1. rhombohedral NiPt₃Co₃ (R3m): r²SCAN average volume per atom 13 A^3/atom